DFT results

The (001) surface of Ti3MnFe2 (space group P4/mmm) (ending in Mn over Ti and, on the other side, ending in Ti over Fe, Ti and Fe) was studied in r2SCAN meta-GGA, where its average surface energy of the two slab faces equals 1.87 J/m² and its mean direction-averaged surface stress (tensile positive) equals -0.3 N/m.

Within HSE06 hybrid DFT, the N$_\text{Al}$ defect in triclinic Al17 N3 O21 (space group P1) (site 1a: 0.74 0.37 0.51) (remark: further charges may be stable) is found to have a triple acceptor level (-3/-2) above E$_v$ of 3.67 eV, a triple acceptor level (-3/-2) below E$_c$ of 2.19 eV, a transition level (-4/-3) above E$_v$ of 5.48 eV and a transition level (-4/-3) below E$_c$ of 0.38 eV.

Within r²SCAN with HSE06 band edges, the Sn$_\text{Bi}$ defect in monoclinic Bi1 Cr4 O14 Rb1 (space group P2$_1$/c) is found to have a number of unpaired electrons (q = +1) of 0.00, a number of unpaired electrons (q = 0) of 1 and a number of unpaired electrons (q = -1) of 0.00.

The (01-15) surface of eta-Ti3N2 (space group R-3m) (ending in Ti over N) was studied in r2SCAN meta-GGA, where its γ$_{surf}$ equals 1.8 J/m².

Within r2SCAN meta-GGA, the (110) surface plane of monoclinic Cr3 In2 O8 (space group C2/m) (terminated by O over O and In) is found to have a change in distance of the outermost O atoms from the slab midplane on relaxation of 0.05 angstrom.

Mg on Ti's site in anatase TiO2 (space group I41/amd) was studied in HSE06 hybrid DFT (remark: the host may rearrange around Mg_Ti(+1)), where its donor level (0/+1) above E$_v$ equals 0.79 eV and its donor level (0/+1) below E$_c$ equals 2.86 eV.

The (201) surface plane of orthorhombic Ga1 P3 Sr3 (space group Cmce) (terminated by Sr over P, Sr, P, Ga, Sr, P and Sr, from the bulk band edges) was studied in r²SCAN+rVV10, where its ionization potential (IP) equals 3.4 eV.

Within r²SCAN with HSE06 band edges, the Fe$_\text{Mg}$ defect in magnesium metagermanate ilmenite is found to have a ZPL energy for hole capture by the 0 charge state of 3.48 eV, a structural relaxation energy after a defect of charge 0 captures a hole of 0.88 eV, a mean energy of the phonons coupled to hole capture by a centre of charge 0 of 78 meV, a lower limit of the Huang-Rhys parameter for hole capture at q = 0 of 11.2, a classical barrier for nonradiative hole capture in charge state 0 of 1.94 eV and a vertical emission energy for radiative hole capture by the 0 state of 2.61 eV.

The (311) surface plane of NaCl-type magnesium selenide (terminated by half a layer of Se over Mg, from the bulk band edges) was studied in HSE06 hybrid DFT, where its electron affinity χ equals 3.6 eV.

The (010) surface plane of monoclinic O4 V1 Zr1 (space group C2/m) (terminated by O4 V1 Zr1 over O4 V1 Zr1) was studied in r²SCAN+U, where its sphere-integrated magnetisation of the outermost vanadium atoms equals 0.73 μ_B.

Al on Hf's site in rutile HfO2 (space group P42/mnm) was studied in r²SCAN with HSE06 band edges (remark: further charges may be stable), where its acceptor level (-1/0) above E$_v$ equals 0.92 eV and its acceptor level (-1/0) below E$_c$ equals 4.71 eV.

Within r²SCAN with HSE06 band edges, the Ag$_\text{i}$ defect in rhombohedral AgInS$_2$ (silver indium disulfide) (space group R$\bar{3}$m) (growth conditions most conducive to defect formation) is found to have a formation energy in the +1 charge state with the Fermi level at the valence band maximum of -0.13 eV and a formation energy in the 0 charge state with the Fermi level at the valence band maximum of 0.77 eV.